MACE-MPA-0 (machine-learned potential) gives RuPtGaGe (space group F-43m) a lowest optical phonon frequency at Γ (imaginary shown as negative) of 91.54 cm⁻¹.